{"compound": "protactinium platinum germanide PaPtGe", "space_group": "P-6m2, no. 187", "method": "PBEsol, harmonic", "lowest Γ-point optical phonon frequency (PBEsol, negative if imaginary) [1/cm]": -86, "PBEsol maximum zone-center phonon frequency without the nonanalytic term [1/cm]": 246, "PBEsol frequency of the softest cell-doubling mode (negative values denote imaginary modes) [1/cm]": -40, "largest imaginary phonon frequency from PBEsol (shown as negative, 0 if none) [1/cm]": -86, "maximum phonon frequency (PBEsol) [1/cm]": 262}